[HISS] monoclinic zirconia, yttrium substituting for zirconium, net spin 1 μB at charge 0 and 0 μB at charge -1 (remark: the same atoms are lower as another defect): generalised configuration coordinate offset ΔQ between the 0 and -1 charge states = 2.85 amu^½ Å, largest shift in atomic position between the relaxed 0 and -1 charge states = 0.19 Å